Calculated properties

With r2SCAN+rVV10, we obtain for an antiparallel bilayer of H-WTe2 on HfS2 with its upper layer shifted 1/6 of the cell's long diagonal from AbC CbC stacking (sites lettered from the bottom, anions in capitals, strained to a common lattice, AbC AcA is at 1/3) (remark: not checked against measurements; rough, as the gap is nearly or fully closed) an energy relative to AbC AcA stacking of 50.62 meV per unit cell, an interlayer spacing between the facing atomic planes of 3.613 Å and an electrostatic potential step (vacuum above minus below) of 288.8 mV.